Calculated properties

## rhombohedral PtCoO₂(011̄2)/tetragonal ThOTe(001) stack
r²SCAN+rVV10 results
remark: this method failed a lab check: work of separation
work of interfacial separation: 0.508 J m⁻²